When AgLiIn2Se4 [I-4] is calculated with HSE06 hybrid DFT, the calculated band gap is 1.8 eV.
We ran DFT-LDA on AgMgZn4 [P-6, #174] (remark: doubtful: the cell and its end members may not have kept one structure) and found that its energy of mixing from AgZn5 and AgMg5 in the P-62m structure is -18.26 meV/atom.